Calculated properties

Formula, Symmetry, Method, Remark, Result
hexagonal C7RuW6, No. 194, DFT (r2SCAN), the crystal is unstable, −ΔE_rxn with solid Ni 0.04 eV per Ni atom
Ruddlesden-Popper Al2La2O7Sr, -, DFT (r2SCAN), -, −ΔE_rxn with solid Ni 0.00 eV per Ni atom; weight gain in the first step of nickel uptake 0.0 %